{"formula": "W2MoC2Si", "sg": "#38", "xc": "MACE-MPA-0 (machine-learned potential)", "lowest zone-centre optic mode frequency (negative when imaginary) [cm-1]": 77.39}